- (10-10) Y3Au5 surface (No. 189), 18.9 Å thin film: r²SCAN surface energy 1.29 J/m²
- (001) ScZr8 surface (No. 139), 8.8 Å thin film: r²SCAN density of states within about 0.2 eV of the Fermi level 1.782 states/eV per atom
- Zr2Ga (P63/mmc), (10-10) surface, 4.2 Å film: HSE work function 3.63 eV
- Zr5TiC6 (No. 2): HISS density of states within about 0.4 eV of the Fermi level 0.091 states/eV per atom
- (111) Ni6Zn2N surface (No. 225), 12.5 Å thin film: HSE calculated band gap 0.00 eV
- (100) CaZnGa3 surface (No. 107), 8.3 Å thin film: OFR2 work function 3.96 eV
- HfZrNbS6, neutral Nb on the Zr site (Nb_{Zr}) in a sheet, calculated in a cell of 36 atoms: GGA-PBEsol work function 5.58 eV
- TaNbC (No. 26): vdW-DF3-opt1 volume 13.8 Å³ per atom
- Nb5Se4 (No. 87), Mo dopant on a Nb site (Mo_{Nb}) (7-fold site), 1 out of 15: r²SCAN substitution energy 1.18 eV
- (100) LaNi9In2 surface (No. 127), 8.2 Å thin film: r²SCAN+rVV10 net moment 0.33 μB per atom
- Cu3Au-type TiPt3, In dopant on a Ti site (In_{Ti}), 1 out of 8: PBEsol+DMFT largest lasting moment of a d shell in the paramagnet 0.087 μB, largest instantaneous moment of a d shell 1.553 μB
- PtPdAgGa (P4mm), Al substituting for Ga, 1 in 8: r²SCAN+SOC density of states within about 0.4 eV of the Fermi level 0.253 states/eV per atom